{"formula": "Si(100)-(2×1), with one NH2 and one H on each dimer, and every NH2 on the same side of the row versus methylated amorphous SiO2 (a model of SiOCH), with 2.8 Si-CH3 and 1.4 OH per nm²", "case": "initial uptake of tricarbonyl(2,3-dimethylbutadiene)ruthenium with no inhibitor, precursor at 10 Pa", "xc": "transition-state theory on ωB97M-V//r2SCAN+rVV10 (no better than guessing on published processes)", "remark": "r2SCAN+rVV10 missed its lab check on sticking probabilities; first steps on ideal surfaces, not a film's selectivity; one patch of a glass that a learned potential made; the limits are for a further step that takes 1 s or no time; the slab may have a lower form; this approach missed its lab check on selectivity; uptake on SiOCH may be too low", "lower-bound log10 rate selectivity, uptake on nitrided Si over uptake on SiOCH, at 250 °C": -3.0, "lower-bound log10 rate selectivity, uptake on nitrided Si over uptake on SiOCH, at 350 °C": -2.2, "upper limit on the log10 ratio of the uptake rate on nitrided Si to that on SiOCH at 250 °C": -1.4, "upper limit on the log10 ratio of the uptake rate on nitrided Si to that on SiOCH at 350 °C": 0.6}